When the (10-10) LaScPt2Si2 surface [P-3m1, #164] (outermost layer LaSc, subsurface PtSi) is calculated with r2SCAN, the work function is 2.59 eV. We ran r2SCAN on the (101) SrMg4Pd surface [Pmma, #51] (outermost layer Sr, subsurface Mg) and found that its work function is 2.90 eV. We ran r²SCAN+rVV10 on the (10-1) Y6AsP2Te3 surface [C2/m, #12] (outermost layer 3 Y, subsurface AsP2Te3) and found that its work function is 3.06 eV. We ran r2SCAN on the (110) surface of FeSb2O6 [P42/mnm] (ending in 3 O over Fe2Sb4O6) and found that its work function is 5.71 eV. We ran r2SCAN on the (010) surface of NdIrIn2 [Cmcm] (ending in Nd over 2 In) and found that its work function is 3.15 eV. When the (100) surface of Heusler Ru2MnSi [Fm-3m] (ending in 2 Ru over MnSi) is calculated with r2SCAN, the work function is 4.12 eV. When the (010) surface of Mg8AgZn2 [C2/m] (ending in Mg8AgZn2 over Mg8AgZn2) is calculated with r2SCAN, the work function is 3.89 eV. When the (111) B2 ScCd surface (outermost layer Cd, subsurface Sc) is calculated with r2SCAN, the work function is 3.82 eV. We ran r2SCAN on the (211) Ca3Ir4Si4 surface [I-43m, #217] (outermost layer CaIrSi, subsurface 2 Ir) and found that its work function is 3.69 eV. We ran r2SCAN on the (100) surface of LaRuSi2 [P21/m] (ending in La over Si) and found that its work function is 2.80 eV. We ran r2SCAN on the (001) surface of Sr2MgGa7 [P-4m2] (ending in half a plane of Sr over Ga) and found that its work function is 2.89 eV. When the (110) surface of Sc5Rh2In4 [Pbam] (ending in In over In and In) is calculated with r2SCAN, the work function is 4.27 eV. When the (10-10) AlTi3N2 surface [P6_3/mmc, #194] (outermost layer 0.5 Al (out of AlTi), subsurface Ti (out of TiN), N (out of TiN), Al0.5Ti (out of AlTi) and TiN) is calculated with r2SCAN, the work function is 3.65 eV. When the (100) Mg2InGa2 surface [P4/mbm, #127] (outermost layer In, subsurface Ga) is calculated with r2SCAN, the work function is 4.11 eV. We ran r²SCAN+rVV10 on the (101) Y5AgTe4 surface [I4/m, #87] (outermost layer Y, subsurface Te, Y and Ag) and found that its work function is 3.19 eV. When the (0001) B82-Zr2Al surface [P6_3/mmc, #194] (outermost layer a half-occupied layer of Zr, subsurface ZrAl) is calculated with r2SCAN, the work function is 3.10 eV.